First-principles data

We ran mBEEF on Zr$_{\mathrm{Ti}}$ in tetragonal TiCuAl$_{4}$ in #139 (1-in-4 replacement) and found that its density of states within about 0.4 eV of the Fermi level is 0.727 states/eV per atom. We ran HSE06 on tetragonal Ca$_{2}$AgGaSe$_{4}$ in #121 and found that its density is 3.930 g/cm³, its mean distance to the nearest neighbour is 2.568 Å, its lattice constant a is 6.317 Å, its lattice constant c is 12.15 Å and its mean distance from Ca to its 4 nearest neighbours is 2.822 Å. We ran PET-OMAD-S (machine-learned potential) on tetragonal Ta$_{4}$Nb$_{4}$Mo in #139 and found that its volume is 17.3 Å³ per atom. When monoclinic Hf$_{3}$Ta$_{4}$NbC$_{8}$ in #10 is calculated with LDA, the density of states within about 0.4 eV of the Fermi level is 0.281 states/eV per atom. We ran TM on rhombohedral Ca$_{3}$RuO$_{6}$ in #148 and found that its largest spin moment on one atom is 1.399 μB. We ran rev-vdW-DF2 on a neutral Ge vacancy in half-Heusler NbIrGe in F-43m (48-atom cell) (remark: doubtful: the moment doesn't fit the electron count, so bands are partly filled on this k-mesh) and found that its net spin moment of the cell is 1.469 μB and its largest spin moment on one atom is 0.107 μB. When Mg4PdZn2 in R-3m is calculated with PBEsol, the volume is 18.2 Å³ per atom. We ran HSE06 on a film with its surfaces parallel to the (100) planes of SrCuZnGe$_{2}$ (thickness t ≈ 9 Å (ordered-cell indices), Ag substitution at the outermost Zn sites) and found that its calculated band gap is 0.00 eV. When Th3P4-type Np$_{3}$As$_{4}$ is calculated with MS-PBEl, the density of states within about 0.4 eV of the Fermi level is 1.958 states/eV per atom, the spin polarisation near the Fermi level is 87.38 % and the largest spin moment on one atom is 3.140 μB. In experiments on it, the ordered moment is 1.74 μB (Th3P4 type, for Np). We ran PBEsol on the (10-10) surface of ZrCoC in P-62m (15.4 Å film) and found that its density of states within about 0.2 eV of the Fermi level is 0.647 states/eV per atom, its spin polarisation near the Fermi level is 11.78 % and its largest spin moment on one atom is 0.568 μB. We ran PBEsol on the (100) surface of Ni3Al2 in Fdd2 (4.2 Å film) and found that its density of states within about 0.2 eV of the Fermi level is 0.920 states/eV per atom. When the (11-20) surface of CdIn4Sb4S in R3m (6.8 Å film) is calculated with LDA, the ionization potential is 4.96 eV.